Calculated properties

crystal & symmetry & method & G$_H$ [GPa] & polycrystalline Young's modulus (Hill) [GPa] & ν$_{VRH}$ & polycrystalline P-wave velocity [km/s] & v$_t$ (polycrystal) [km/s] & θ$_D$ from the mean sound velocity [K] \\
\hline
GaAlBSb3 & Imm2 & PET-OMAD-S (machine-learned potential) & 32.48 & 82.79 & 0.275 & 4.451 & 2.481 & 282.0 \\